| compound | symmetry | case | theory | remark | E_vac − E_CBM [eV] | observed |
|---|---|---|---|---|---|---|
| (112̄0)-oriented GeSi₅ surface | #156 | d_slab = 5.8 Å, hydrogen termination | GGA-PBEsol | - | 3.39 | - |
| MnBi2Se2Te2 | R3m | sheet, 2 layers | PBE+D3(BJ) | doubtful | 3.85 | - |
| AgBiS₂ (silver bismuth sulfide) | #166 | (112̄0) slab, 8.1 Å thick film | GGA-PBE | - | 3.75 | - |
| Ga6Te4SeS | - | sheet | r2SCAN meta-GGA | doubtful | 3.48 | - |
| (112̄0)-oriented Al₂CTe surface | #160 | 9.1 Å thick film | HSE06 hybrid DFT | - | 3.73 | - |
| PbS (lead(II) sulfide) | #186 | (112̄0) slab, 6.2 Å thick film | HSE06@PBE | - | 3.71 | PbS (Fm-3m): electron affinity = 4.6 eV (300 K) |
| BaCdPF | P4/nmm | (100) surface, 13.1 Å film | r2SCAN meta-GGA | - | 2.27 | - |
| PbGePBr | Pmn21 | sheet, 2 layers | rev-vdW-DF2 | - | 4.80 | - |
| InBi₄SbTe₉ | #8 | 2D sheet, 1 layer thick | PBE+D3(BJ) | doubtful | 4.54 | - |
| GeS₂ (germanium disulfide) | #137 | 2D sheet, 3 monolayers | PBE+D3(BJ) | - | 4.46 | - |
| (101̄0)-oriented w-boron nitride surface | #186 | 8.8 Å thick film | GGA-PBEsol | - | 2.70 | BN (cubic, F-43m): electron affinity = -0.3 eV |
| (010)-oriented Sn₂Sb₂SeTe₄ surface | #8 | 6.1 Å thick film | GGA-PBEsol | - | 3.75 | - |
| (100)-oriented HgZnMgTe₃ surface | #44 | 6.7 Å thick film | GGA-PBE | - | 3.44 | - |
| AlN (aluminum nitride) | - | (101̄0) slab, 8.1 Å thick film | GGA-PBE | - | 3.10 | AlN (P63mc): electron affinity = 1.9 eV |
| (112̄0)-oriented Al₅PAs₄ surface | #160 | 8.0 Å thick film | PBE+D3 | - | 4.35 | - |
| SrSiN2 | P21/c | (010) surface, 7.3 Å film | HSE06@PBE | - | 1.40 | - |